We ran r2SCAN+rVV10 on a 3-layer-thick WS2 nanosheet in AbA/BcB/CaC registry (stacking read from the bottom up, capitals denote anions, doped in a symmetric double-gate geometry, carrier temperature 300 K, ions clamped, steps taken as upper minus lower vacuum after extrapolating each to halfway between the outermost atomic planes) (remark: this method missed its lab check) and found that its Δφ (3×10¹³ electrons/cm²) is -18.4 mV. We ran rev-vdW-DF2 with spin-orbit coupling on an H-type WSe2/MoSe2 heterobilayer with AbA/BaB stacking (bottom/top) (sites lettered from the bottom, anions in capitals, strained to a common lattice, doped by two symmetric gates, carriers at 300 K, atoms held fixed, steps are vacuum above minus below, each extrapolated to the plane midway between the outermost atoms) (remark: the same calculation in r2SCAN+rVV10 missed its lab check) and found that its Δφ (3×10¹³ electrons/cm²) is -90.6 mV. We ran r2SCAN+rVV10 on a 3-layer stack of H-MoTe2 in AbA BcB AbA stacking (stacking read from the bottom up, capitals denote anions, doped in a symmetric double-gate geometry, carrier temperature 300 K, ions clamped, steps taken as upper minus lower vacuum after extrapolating each to halfway between the outermost atomic planes) (remark: this method missed its lab check) and found that its Δφ (3×10¹³ electrons/cm²) is 0.0 mV. When a rhombohedral-stacked WSe2 bilayer in the AbA BcB configuration (stacking read from the bottom up, capitals denote anions, doped in a symmetric double-gate geometry, carrier temperature 300 K, ions clamped, steps taken as upper minus lower vacuum after extrapolating each to halfway between the outermost atomic planes) is calculated with rev-vdW-DF2 (remark: the same calculation in r2SCAN+rVV10 missed its lab check), the Δφ (3×10¹³ electrons/cm²) is -22.7 mV.